{"formula": "OH adsorbate on clean α-quartz SiO2(0001), siloxane-terminated", "case": "coverage 0.70 × 10¹⁴ cm⁻², molecular state", "xc": "HSE06-D3//r2SCAN+rVV10", "remark": "not checked against measurements; a bond of the surface opens", "energy of adsorption, negative when adsorption is favorable [eV]": -0.82}